Calculated properties

crystal	system	functional	remark	F binding energy at fixed charge state q = +1 (free-atom reference, positive = bound) [eV]	detachment energy of fluorine as a free atom when the Fermi level lies at the conduction band edge of amorphous HfO₂ [eV]
an O vacancy with added F near the interface of amorphous HfO2 on amorphous SiO2 (model 2)	0.3 Å into the amorphous HfO2 from interface 1	HSE06 hybrid DFT	one site in one model; not checked against measurements	6.75	3.82